Computed values

Crystal & Symmetry & Functional & Result \\
\hline
Li2Mg3Si2 & R3m & Boltzmann equation in r2SCAN & share of the lattice thermal conductivity that is tunnelling between modes at 300 K by the Boltzmann equation in r2SCAN 13.00 %; ratio of the best direction's lattice thermal conductivity to the worst's at 300 K by the Boltzmann equation in r2SCAN 1.09; lattice thermal conductivity in its worst direction at 300 K by the Boltzmann equation in r2SCAN 3.28 W/(m K); mean width of the phonons, as a share of their frequency, at 300 K by the Boltzmann equation in r2SCAN 3.10 %; mean lattice thermal conductivity in r2SCAN at 300 K 3.38 W/(m K) \\
Li$_{3}$MoO$_{4}$ & Pmmn, No. 59 & Boltzmann equation in r2SCAN & share of the lattice thermal conductivity that is tunnelling between modes at 300 K by the Boltzmann equation in r2SCAN 4.34 %; mean width of the phonons, as a share of their frequency, at 300 K by the Boltzmann equation in r2SCAN 1.91 % \\